Calculated properties

Formula	Symmetry	Case	Theory	Remark	Result
wurtzite GaN	P6_3mc, no. 186	substitutional Hg on the Ga site, charge 0, spin 1/2, about Cs symmetry, nucleus: Ga with 4 N at 1.94 to 1.95 Å, 1.95 Å from the atom with the most spin	HSE06 hybrid DFT	the isotropic part lacks core polarization	A_iso(⁶⁹Ga) -79.6 MHz; anisotropic part (A∥ − a_iso)/2 of the ⁶⁹Ga hyperfine interaction 2.07 MHz
formation of RuH(PF3)4 and NH3 from RuH2(PF3)4 and NH2 via gas-phase abstraction	-	-	collision theory for hard spheres 5 Å across	not checked against measurements; no saddle was found, and the real rate may be far lower; one step's saddle wasn't found in DFT	log10 k∞ at 100 °C (upper limit, k∞ in cm³ molecule⁻¹ s⁻¹) -9.3; log10 k∞ at 200 °C (upper limit, k∞ in cm³ molecule⁻¹ s⁻¹) -9.2; log10 k∞ at 300 °C (upper limit, k∞ in cm³ molecule⁻¹ s⁻¹) -9.2; log10 k∞ at 400 °C (upper limit, k∞ in cm³ molecule⁻¹ s⁻¹) -9.1
InGaZnO4	P2/m, no. 10	interstitial F atom next to an interstitial F atom, ordered-cation model, N↑ − N↓ equivalent to 0 μB at q = 0 and 1 μB at q = -1, q = 0 not in its lowest-energy configuration but a metastable one	HISS	it has rearranged away from the named sites; one charge is never the lowest (negative U); this method missed its lab check	acceptor ionization energy (0/−) 2.10 eV; trap depth Ec − Et (0/−) 1.94 eV
Co(tmeda)Cl2 adsorbed on Si-terminated CoSi2(111) precovered with 8.1 H per nm²	-	1.49 nm² cell, tmeda: tetramethylethylenediamine	rev-vdW-DF2	an adsorbed state may be short-lived; it may split as it lands; the layer has a lower arrangement that the search missed	internal Co-N bond length of the adsorbate 2.13 Å; maximum Co-Cl bond length within the adsorbate 2.47 Å
Si2Cl6* dissociation into SiCl2SiCl3* and Cl* on Si-terminated NiSi2(111) with 15.6 preadsorbed Ni atoms per nm²	-	1.15 nm² surface supercell	r2SCAN+rVV10//rev-vdW-DF2	the same calculation in rev-vdW-DF2 missed its lab check on clean surfaces' barriers; the saddle is mainly another motion than the bond's breaking	activation barrier relative to the adsorbed reactant 0.11 eV; TS energy vs. gas-phase reactant -1.19 eV
reaction Mo(cyclo[C(CH2)CHCHCHCHCH])(PhMe)* → Mo(PhMe)* + cyclo[C(CH2)CHCHCHCHCH]* on Mo(110)	-	-	RPBE//rev-vdW-DF2	an adsorbate's ring lies on the surface, and has nearly left its metal	activation barrier relative to the adsorbed reactant 0.52 eV
interstitial H in amorphous SnO2	-	156-atom sample no. 5	DD-PBE0	a learned potential made the glass; not checked against measurements	Ec − E(+1/-1) between the ground-state sites of the two charge states (q = -1: hydride only) -1.00 eV; EC − ε(+1/-1) with each charge state at its lowest-energy site -0.35 eV
Ta5N6	P6_3/mcm, no. 193	interstitial Fe (Fe_i) diffusion	optB86b-vdW on r2SCAN geometries	not checked against measurements; a lower path may be missing; may be a little too low, as the path may rely on the cell's periodic images	in-plane migration barrier, (001) plane 3.48 eV; upper bound on the migration barrier for three-dimensional diffusion 6.14 eV; transition-state solution energy of Fe, highest saddle, vs. elemental bulk Fe 5.94 eV
ordered In0.25Al0.75P	P-43m, no. 215	substitutional Rh on the Al site, ordered alloy	r2SCAN with HSE06 band edges	such peaks were too low in GaN	vertical emission energy for radiative electron capture by the +1 state 1.43 eV
Ta2Si	I4/mcm, no. 140	freestanding 0.41-nm-thick (100)-oriented thin film, atomic layers: 4, termination: Si on both faces	r2SCAN meta-GGA	-	g(EF), electronic density of states per atom at the Fermi level 0.880 states/(eV atom)
low quartz (SiO2)	-	substitutional Tc on the Si site, charge +1, spin 1, about C2 symmetry, nucleus: Si with 4 O at 1.59 to 1.67 Å, 3.21 Å from the atom with the most spin, mean of 2 alike	DD-PBE0 on HSE06 geometries	the isotropic part lacks core polarization	isotropic HFCC of ²⁹Si -6.18 MHz; silicon-29 dipolar hyperfine coupling constant (A∥ − A_iso)/2 -1.00 MHz
cubic AlAs	-	interstitial H atom next to an As vacancy, charge state +2, C_3v symmetry	RPBE at r2SCAN's lattice	-	bond length r(H–Al) at the defect centre (64-site cell, one-point Brillouin-zone sampling) 1.678 Å
hydroxylated m-HfO2(-111) (2.3 terminal OH and 2.3 μ-OH per nm²)	-	band of the Hf-O stretch of O bonded to three Hf and Si (one mode per cell) at the reacting site after the step O-H* + Si(nPr)Cl3 → O-Si(nPr)Cl2* + HCl, 1.3 nm² supercell	rev-vdW-DF2	the product may have lower forms	average length of the stretching bonds 2.321 Å
amorphous mixed oxide of indium, gallium and zinc in the atomic proportions 1:4:1	-	O atom (bonded to 1 In, 2 Ga and 1 Zn; 3.37 Å from the defect) at an O vacancy (charge +2; the missing O was bonded to 2 Ga and 1 Zn; nearest metals Ga at 2.0 Å, Ga at 2.3 Å, Ga at 2.6 Å, Zn at 2.7 Å and In at 3.4 Å)	r2SCAN meta-GGA	such values missed their lab check; a learned potential made the glass; includes a lasting rearrangement of the glass	¹⁷O quadrupole coupling constant (C_Q) -2.11 MHz; quadrupole asymmetry parameter η 0.52
interstitial H in amorphous In-Ga-Sn oxide (In:Ga:Sn = 4:1:1)	-	-	DD-PBE0	a learned potential made the glass; leaves out levels buried in the valence band	scatter (standard deviation) over sites of the occupied Kohn-Sham level of H, q = -1 0.20 eV
monoclinic As2Se3	P2_1/c, no. 14	substitutional Bi on the As site, at the 4e position coordinated by 3 Se atoms, mean bond length 2.43 Å, using elemental reservoirs	r2SCAN+rVV10 with HSE06 band edges	not converged with the cell's size; not checked against measurements	formation energy for EF in the middle of the band gap -0.39 eV; favored charge state for the Fermi level at the gap center 0.00 e
amorphous mixed oxide of indium, gallium and zinc in the atomic proportions 2:1:3	-	O atom (bonded to 4 In; 2.79 Å from the defect) at interstitial H (charge -1; as a hydroxyl; nearest metals Zn at 2.5 Å, In at 2.7 Å, Zn at 2.7 Å, Zn at 2.8 Å and In at 3.1 Å)	LAK on r2SCAN geometries	such values missed their lab check; a learned potential made the glass; metals trap two of the electrons, and in HSE06 such forms are almost never as stable as charge +1; includes a lasting rearrangement of the glass	¹⁷O quadrupole coupling constant (C_Q) 2.27 MHz
aqueous Si–C bond cleavage by H2O, assisted by NH3, in the low-k organosilicate model cluster Si(OH)F2-CH3	-	3 additional explicit water molecules, 1 M etchant, associative mechanism	LC-ωPBE-D3(BJ)/SMD//B3LYP-D4	this method missed its lab check; the change with temperature is unreliable	log10 of the Eyring rate constant per bond (s⁻¹) at 80 °C and 1 M etchant -10.5
2-electron reduction of aqueous [GeCl(OH)4]⁻ to [GeCl(OH)2]⁻ with uptake of 2 H⁺ and loss of 2 H2O	-	-	ωB97M-V/C-PCM//B3LYP-D4 with no outer waters	the same calculation in ωB97M-V/SMD missed its lab check	E°_red (vs. SHE) -0.14 V
amorphous mixed oxide of indium, gallium and zinc in the atomic proportions 3:2:1	-	Ga atom (bonded to 4 O; 3.12 Å from the defect) at an O vacancy with one H 3.5 Å away (charge -1; as H on metal; the missing O was bonded to 1 Ga and 3 Zn; the metals nearest to the vacant site are Zn at 1.5 Å, Ga at 1.7 Å, Zn at 2.0 Å, In at 3.3 Å and Ga at 3.5 Å)	LAK on r2SCAN geometries	such values missed their lab check; a learned potential made the glass; metals trap two of the electrons, and in HSE06 such forms are almost never as stable as charge +1	⁷¹Ga QCC (C_Q) 12.9 MHz
amorphous HfSiO4	-	reaction Si-O + H2S → Si-SH + H-O of one molecule with one Si-O bond, at one 1.63 Å bond picked for a low transition state, with the attacked Si bonded to 4 O, and the leaving O to 1 Si and 1 Hf at an angle of 121° to the bond	PBE0-D3(BJ) on r2SCAN+rVV10 geometries	a learned potential made the glass	calculated gamma-point energy gap of the simulation cell before exposure to the molecule 6.72 eV; calculated Γ-point electronic gap of the cell in the initial state (molecule in place, not yet reacted) 5.99 eV; calculated supercell band gap at Γ in the product state 6.33 eV
alpha-Al2O3	R-3c	N on O's site next to Si on Al's site, charge +1, spin 1/2, about C1 symmetry, nucleus: O with 1 Si at 1.77 Å and 3 Al at 1.91 to 2.09 Å, 2.7 Å from the atom with the most spin	HSE06 hybrid DFT	-	local p-channel spin population (PAW-sphere projection) 0.013 electrons
Bi3SbTe6	R-3m, no. 166	interstitial Pd atom, ordered compound, μi set to the pure elements	HSE06 hybrid DFT	a lower state may be missing; a hybrid suits this metal reservoir poorly; not checked against measurements	formation energy for EF in the middle of the band gap -0.15 eV; favored charge state for the Fermi level at the gap center 0.00 e; formation energy (charge 0, Fermi level at VBM) -0.15 eV
W(CO)5 + GeH4 → WH(GeH3)(CO)5 (gas phase, oxidative addition)	-	-	PW6B95-D3(BJ) on a saddle from the learned potential OrbMol-v2	not checked against measurements; DFT didn't confirm this saddle	ΔEel(separated reactants → TS) for step 2 of 2 on the singlet potential energy surface 174.4 kJ mol⁻¹